First-principles data

Within r2SCAN meta-GGA, Zr2V3Ni (P63/mmc) is found to have a r.m.s. velocity on the Fermi surface of 2.24 10⁵ m/s, a Drude plasma frequency for E ∥ a of 2.11 eV, a plasma frequency along the b axis of 2.11 eV and an intraband plasma frequency for c-axis polarisation of 3.12 eV. Within HSE06 hybrid DFT, orthorhombic Ca3MgSe4 (Cmmm) is found to have a calculated minimum vertical gap between the valence and conduction bands of 3.11 eV. Within r2SCAN+rVV10, the defect chalcopyrite cadmium indium selenide(110) surface (I-4) (remark: may be polar) is found to have a γ_surf of 0.67 J m⁻². Within r2SCAN meta-GGA, the (100) surface of Ru4Rh5 (I4/mmm) is found to have a γ_surf of 2.79 J m⁻². wolframite-type indium niobate was studied in r2SCAN meta-GGA, where its r2SCAN-calculated ε_inf equals 4.84. Within Boltzmann equation in r2SCAN, trigonal LaGa2H2 (P-3m1) (remark: without scattering by electrons; metallic, and in good metals electrons carry most of the heat; the lattice part leaves out scattering by electrons, so may be too high) is found to have a κL,max/κL,min at 300 K (r2SCAN, BTE) of 1.73, a κ_lat along the lowest-conductivity axis (T = 300 K, BTE, r²SCAN) of 3.88 W/mK, an average lattice thermal conductivity at 300 K from the Boltzmann transport equation with r2SCAN of 5.76 W/mK and a direction-averaged κL (r2SCAN, 300 K, 20 nm grains) of 2.38 W/mK. orthorhombic silicon monoselenide (SiSe) (Pnma) was studied in HSE06 with spin-orbit coupling, where its SOC-included electronic gap at the HSE06 level equals 0.00 eV, its signed inversion gap at the HSE06 level (positive if normal, negative if inverted) equals -0.89 eV and its HSE06 topological band gap equals 0.00 eV. Within r2SCAN meta-GGA, rhombohedral Nd2N (R-3m) (remark: 4f moments left out) is found to have a maximum on-site magnetic moment of 0.07 Bohr magnetons, a μ_0M_s of 0.11 T and a magnitude of the spin polarization at the Fermi level of 15 %. Within G0W0@r2SCAN, SrPt2As2 (P21/c) is found to have an excited-electron lifetime at 2 eV from one-shot GW of 8.1 fs, an inelastic mean free path of electrons at 2 eV from one-shot GW of 3.3 nm, an inelastic mean free path of electrons at 5 eV from one-shot GW of 1.14 nm, a quasihole lifetime at 2 eV from one-shot GW of 6.6 fs and a hole λ_inel (2 eV, G₀W₀) of 1.9 nm. orthorhombic VRh2 (Cmcm) was studied in r2SCAN meta-GGA, where its K0 equals 242 GPa. Within Meep, on r2SCAN, LaScNi2Si2 (P-3m1) is found to have a dense-line contrast of the mask of 94.3 % and a mask ΔBF between two pitches of 8.1 nm. Within r2SCAN meta-GGA, orthorhombic K2Na3SiP3 (Pnma) is found to have an elastic shear modulus of 15 GPa and a Young's modulus (Y) of 38 GPa.